{"formula": "rhombohedral PdPtCo3(11-20) surface", "sg": "R3m", "case": "t_film = 9.2 Å", "xc": "r2SCAN", "density of states within about 0.2 eV of the Fermi level [states/eV per atom]": 0.825, "spin polarisation near the Fermi level [%]": -50.82, "largest spin moment on one atom [μB]": 2.203}
{"formula": "tetragonal Ga2Pt4Sr(001) surface", "sg": "P42/mnm", "case": "t_film = 6.0 Å", "xc": "HSE06", "density of states within about 0.2 eV of the Fermi level [states/eV per atom]": 0.371}
{"formula": "Heusler Rh2CuSn", "sg": "Fm-3m", "case": "(110) surface, 8.7 Å film", "xc": "HSE06", "density of states within about 0.2 eV of the Fermi level [states/eV per atom]": 0.418}
{"formula": "monoclinic Al2Zn3Ag3(010) surface", "sg": "C2/m", "case": "t_film = 11.4 Å", "xc": "HSE06", "density of states within about 0.2 eV of the Fermi level [states/eV per atom]": 0.283}
{"formula": "tetragonal Rh2Ti2Y", "sg": "I4/mmm", "xc": "PBEsol", "density of states within about 0.2 eV of the Fermi level [states/eV per atom]": 0.982, "shear modulus (Hill average) [GPa]": 31.53, "Young's modulus (Hill average) [GPa]": 87.84, "elastic constant C11 [GPa]": 166.8, "elastic constant C12 [GPa]": 126.9, "elastic constant C13 [GPa]": 115.5}
{"formula": "tetragonal In2PAs", "sg": "P4/mmm", "xc": "PBEsol+D3(BJ)", "density of states within about 0.2 eV of the Fermi level [states/eV per atom]": 0.528, "mean Fermi velocity [10⁵ m/s]": 7.021}
{"formula": "cubic ZnRhRuV(110) surface", "sg": "F-43m", "case": "t_film = 4.2 Å", "xc": "HSE06", "remark": "doubtful", "density of states within about 0.2 eV of the Fermi level [states/eV per atom]": 0.444}
{"formula": "orthorhombic Al2GaPAs2(001) surface", "sg": "Immm", "case": "t_film = 5.7 Å", "xc": "v2-sregTM", "density of states within about 0.2 eV of the Fermi level [states/eV per atom]": 0.491}
{"formula": "rhombohedral ZnAgAu2(10-10) surface", "sg": "R-3m", "case": "t_film = 8.4 Å", "xc": "PBEsol", "remark": "doubtful: the cells may differ in a second way, such as a distortion that only some of them made, so their differences needn't come from the stated change", "density of states within about 0.2 eV of the Fermi level [states/eV per atom]": 0.276}
{"formula": "monoclinic Zr4Se3Te5", "sg": "Pm", "case": "free-standing 2D crystal, 2-layer slab", "xc": "rVV10", "density of states within about 0.2 eV of the Fermi level [states/eV per atom]": 0.222}
{"formula": "cubic IrSr2(110) surface", "sg": "Fm-3m", "case": "t_film = 12.6 Å", "xc": "rev-vdW-DF2", "density of states within about 0.2 eV of the Fermi level [states/eV per atom]": 0.916}
{"formula": "tetragonal La2BaO2(100) surface", "sg": "I4/mmm", "case": "t_film = 8.3 Å", "xc": "r2SCAN", "density of states within about 0.2 eV of the Fermi level [states/eV per atom]": 0.869}
{"formula": "rhombohedral ZnMgSr2(11-20) surface", "sg": "R3m", "case": "t_film = 7.1 Å", "xc": "v2-sregTM", "density of states within about 0.2 eV of the Fermi level [states/eV per atom]": 0.964}
{"formula": "tetragonal YLa4Se5", "sg": "I4/mmm", "xc": "HSE06", "density of states within about 0.2 eV of the Fermi level [states/eV per atom]": 0.478}
{"formula": "tetragonal Co5Si(101) surface", "sg": "P4/mmm", "case": "t_film = 9.9 Å", "xc": "PBEsol", "density of states within about 0.2 eV of the Fermi level [states/eV per atom]": 0.963, "spin polarisation near the Fermi level [%]": -54.76, "largest spin moment on one atom [μB]": 1.894}
{"formula": "Pt4La4Sr", "case": "(100)-oriented film, around 10 Å in thickness, indices relative to the ordered structure's axes, outermost La exchanged for Y", "xc": "PBEsol", "density of states within about 0.2 eV of the Fermi level [states/eV per atom]": 0.669}
{"formula": "tetragonal ZnRh5W4(101) surface", "sg": "P4/mmm", "case": "t_film = 5.4 Å", "xc": "PBEsol", "density of states within about 0.2 eV of the Fermi level [states/eV per atom]": 0.964}
{"formula": "PdCu3", "case": "(100) film, about 7 Å thick, with Zn for the outermost Cu", "xc": "HSE06", "density of states within about 0.2 eV of the Fermi level [states/eV per atom]": 0.392}
{"formula": "tetragonal SnLaO(100) surface", "sg": "P4/nmm", "case": "t_film = 6.1 Å", "xc": "r2SCAN", "density of states within about 0.2 eV of the Fermi level [states/eV per atom]": 0.173}
{"formula": "cubic Mn2TiSb(110) surface", "sg": "Fm-3m", "case": "t_film = 6.4 Å", "xc": "BEEF-vdW", "remark": "doubtful", "density of states within about 0.2 eV of the Fermi level [states/eV per atom]": 0.799, "spin polarisation near the Fermi level [%]": -35.95, "largest spin moment on one atom [μB]": 2.483}
{"formula": "tetragonal MoSc2Si2(100) surface", "sg": "P4/mbm", "case": "t_film = 13.3 Å", "xc": "PBEsol", "density of states within about 0.2 eV of the Fermi level [states/eV per atom]": 0.785}
{"formula": "HfNi2Ga", "sg": "Fm-3m", "case": "(110) surface, 8.5 Å film", "xc": "rMGGAC", "density of states within about 0.2 eV of the Fermi level [states/eV per atom]": 0.579}
{"formula": "orthorhombic Sn4Ru(110) surface", "sg": "Ccce", "case": "t_film = 5.5 Å", "xc": "HSE06", "density of states within about 0.2 eV of the Fermi level [states/eV per atom]": 0.396}
{"formula": "tetragonal Al2ScLa(110) surface", "sg": "P4/mmm", "case": "t_film = 5.0 Å", "xc": "MGGAC", "density of states within about 0.2 eV of the Fermi level [states/eV per atom]": 0.710}